monoclinic VO2F in Cc, #9
functional: r2SCAN
mean electron mass: 2.80 electron masses

orthorhombic Ba2AuAl3 in Fmmm, #69
functional: r2SCAN
nearest neighbours (Au–Al): 2.57 Å
nearest neighbours (Ba–Au): 3.60 Å
nearest neighbours (Ba–Al): 3.62 Å